At the HSE level, a threefold-coordinated Ga atom with one dangling bond and three N neighbours, near the interface between SiO<sub>2</sub> and the polar faces of Al<sub>0.25</sub>Ga<sub>0.75</sub>N (0.6 Å into Al<sub>0.25</sub>Ga<sub>0.75</sub>N from its metal-face (0001) plane, which forms interface 1 with SiO<sub>2</sub>) (remark: one site in one model; this method missed its lab check) shows an isotropic Ga-69 hyperfine coupling of the atom with the most spin (charge state 0) of 3425.0 MHz.